With DFT-r2SCAN, we obtain for CaCu in P2₁/m, no. 11 a ρ_calc of 3.65 g/cm^3, a decomposition energy (negative if stable) of -10 meV atom⁻¹, an atomisation energy per atom of 3.10 eV/atom and a total DOS at the Fermi energy of 0.48 per eV per atom. In the lab, it shows a density of 3.53 g/cm³ (β, X-ray diffraction).

With DFT-r2SCAN, we obtain for Y6Fe14Co8Al in Fm-3m a ρ_calc of 6.83 g/cm^3, a decomposition energy (negative if stable) of 75 meV atom⁻¹, an atomisation energy per atom of 4.63 eV/atom and a total DOS at the Fermi energy of 0.54 per eV per atom.

Calculations on Lu₂ZnS₄ in Fd3̄m, no. 227 with r²SCAN+rVV10 yield a ρ_calc of 5.83 g/cm^3, a decomposition energy (negative if stable) of 22 meV atom⁻¹ and an atomisation energy per atom of 5.23 eV/atom.

With DFT-PBE, we obtain for Ta7Fe3B8 in P6/mmm a ρ_calc of 12.81 g/cm^3, a decomposition energy (negative if stable) of 1 meV atom⁻¹, an atomisation energy per atom of 7.47 eV/atom and a total DOS at the Fermi energy of 0.29 per eV per atom.

Calculations on I in C2/m, no. 12 (spin polarisation off) with r²SCAN+D3 yield a ρ_calc of 5.02 g/cm^3 and a total DOS at the Fermi energy of 0.28 per eV per atom. When I (I2 molecular solid, Cmce) is measured, the density is 4.93 g/cm³ (298 K).

Calculations on CuRhCl4 in Imma with DFT-r2SCAN yield a ρ_calc of 3.96 g/cm^3, an atomisation energy per atom of 3.15 eV/atom and a total DOS at the Fermi energy of 0.71 per eV per atom.

With DFT-PBE, we obtain for KMn₂F₇ in P1̄, no. 2 a ρ_calc of 2.95 g/cm^3, a decomposition energy (negative if stable) of 3 meV atom⁻¹ and an atomisation energy per atom of 4.24 eV/atom.

Calculations on NpVB4 in Pbam with DFT-r2SCAN yield a ρ_calc of 9.00 g/cm^3, a decomposition energy (negative if stable) of 7 meV atom⁻¹, an atomisation energy per atom of 6.33 eV/atom and a total DOS at the Fermi energy of 0.38 per eV per atom.

With r²SCAN+rVV10, we obtain for Lu₃SeSF₅ in R3m, no. 160 a ρ_calc of 8.57 g/cm^3 and a decomposition energy (negative if stable) of 57 meV atom⁻¹.

With r²SCAN+rVV10, we obtain for LiOsWO₆ in Pbcn, no. 60 a ρ_calc of 8.27 g/cm^3 and an atomisation energy per atom of 5.80 eV/atom.

Calculations on MnV₂Cl₆ in Pnn2, no. 34 with r²SCAN+U+rVV10 yield a ρ_calc of 3.11 g/cm^3 and a decomposition energy (negative if stable) of 51 meV atom⁻¹.

Calculations on NO₃Br in Pnma, no. 62 with r²SCAN+rVV10 yield a ρ_calc of 2.83 g/cm^3, a decomposition energy (negative if stable) of 59 meV atom⁻¹ and an atomisation energy per atom of 3.06 eV/atom.

With r²SCAN+U, we obtain for Sr₄Sn₃VO₁₂ in P2₁, no. 4 a ρ_calc of 6.11 g/cm^3 and a decomposition energy (negative if stable) of 24 meV atom⁻¹.

Calculations on MnHPO₄ in Cm, no. 8 with r²SCAN+U yield a ρ_calc of 2.95 g/cm^3 and a decomposition energy (negative if stable) of 30 meV atom⁻¹.

With r²SCAN+U, we obtain for Na₂CuFeF₆ in Fm3̄m, no. 225 a ρ_calc of 3.54 g/cm^3 and a decomposition energy (negative if stable) of 152 meV atom⁻¹.

With DFT-PBE, we obtain for KLa₂VS₅ in I4/mcm, no. 140 a ρ_calc of 3.96 g/cm^3, a decomposition energy (negative if stable) of 95 meV atom⁻¹, an atomisation energy per atom of 4.99 eV/atom and a total DOS at the Fermi energy of 0.42 per eV per atom.

With DFT-PBE, we obtain for Ca₂Zr₃Ni₅Sb₅ in Imm2, no. 44 a ρ_calc of 6.89 g/cm^3, a decomposition energy (negative if stable) of -13 meV atom⁻¹, an atomisation energy per atom of 4.69 eV/atom and a total DOS at the Fermi energy of 0.31 per eV per atom.

Calculations on Rh₄Si₅ in P2₁/m, no. 11 with DFT-r2SCAN yield a ρ_calc of 7.20 g/cm^3, a decomposition energy (negative if stable) of -1 meV atom⁻¹, an atomisation energy per atom of 5.77 eV/atom and a total DOS at the Fermi energy of 0.13 per eV per atom. In experiments on it, the density is 7.26 g/cm³ (monoclinic, X-ray density).

With r²SCAN+U, we obtain for MnSO₄ in Cmcm, no. 63 a ρ_calc of 3.59 g/cm^3 and a decomposition energy (negative if stable) of 24 meV atom⁻¹. Measurements on it find a density of 3.46 g/cm³ (α, X-ray density, from lattice constants).

With r²SCAN+U, we obtain for BaCo4InO7 in F-43m a ρ_calc of 5.83 g/cm^3 and a total DOS at the Fermi energy of 0.62 per eV per atom.

With DFT-r2SCAN, we obtain for Fe₄N₃ in Pm3̄m, no. 221 a ρ_calc of 6.59 g/cm^3, an atomisation energy per atom of 4.66 eV/atom and a total DOS at the Fermi energy of 0.593 per eV per atom.

With DFT-PBE, we obtain for UOs2Ga2 in Fddd a ρ_calc of 13.43 g/cm^3, a decomposition energy (negative if stable) of 343 meV atom⁻¹, an atomisation energy per atom of 5.55 eV/atom and a total DOS at the Fermi energy of 1.13 per eV per atom.

Calculations on half-Heusler MnNiSb with DFT-r2SCAN yield a ρ_calc of 7.65 g/cm^3, an atomisation energy per atom of 3.86 eV/atom and a total DOS at the Fermi energy of 0.292 per eV per atom. Measurements on it find a density of 7530 kg/m³ (C1_b half-Heusler).

With DFT-PBE, we obtain for Cs₂CrSnCl₆ in Fm3̄m, no. 225 a ρ_calc of 3.54 g/cm^3, a decomposition energy (negative if stable) of 52 meV atom⁻¹, an atomisation energy per atom of 3.19 eV/atom and a total DOS at the Fermi energy of 0.25 per eV per atom.

Calculations on SeOBr₂ in P2₁/c, no. 14 with r²SCAN+D4 yield a ρ_calc of 3.70 g/cm^3 and a decomposition energy (negative if stable) of 30 meV atom⁻¹. When SeOBr2 (monoclinic, P21) is measured, the density is 3.5 g/cm³.

With DFT-r2SCAN, we obtain for tetragonal RbCrF3 perovskite in I4/mcm a ρ_calc of 4.23 g/cm^3, a decomposition energy (negative if stable) of 47 meV atom⁻¹ and an atomisation energy per atom of 4.26 eV/atom.

Calculations on MgFeF₄ in Cmmm, no. 65 with r²SCAN+U yield a ρ_calc of 3.73 g/cm^3 and a decomposition energy (negative if stable) of 13 meV atom⁻¹.

Calculations on TiNbZn₆ in Fm3̄m, no. 225 with DFT-r2SCAN yield a ρ_calc of 7.49 g/cm^3, a decomposition energy (negative if stable) of -4 meV atom⁻¹, an atomisation energy per atom of 2.71 eV/atom and a total DOS at the Fermi energy of 0.35 per eV per atom.

With r²SCAN+rVV10, we obtain for SrAgSF in P4/nmm, no. 129 a ρ_calc of 5.53 g/cm^3, a decomposition energy (negative if stable) of -28 meV atom⁻¹ and an atomisation energy per atom of 4.57 eV/atom.

With DFT-r2SCAN, we obtain for ZrReB in P6̄2m, no. 189 a ρ_calc of 11.60 g/cm^3, a decomposition energy (negative if stable) of 264 meV atom⁻¹, an atomisation energy per atom of 6.95 eV/atom and a total DOS at the Fermi energy of 0.89 per eV per atom.

Calculations on LaPtCu in Pnma, no. 62 with DFT-r2SCAN yield a ρ_calc of 10.62 g/cm^3, a decomposition energy (negative if stable) of 47 meV atom⁻¹, an atomisation energy per atom of 5.30 eV/atom and a total DOS at the Fermi energy of 0.57 per eV per atom.

With DFT-r2SCAN, we obtain for RbBiF₄ in P4/mmm, no. 123 a ρ_calc of 5.86 g/cm^3 and an atomisation energy per atom of 3.84 eV/atom. When RbBiF4 (Fm-3m) is measured, the density is 6.3 g/cm³.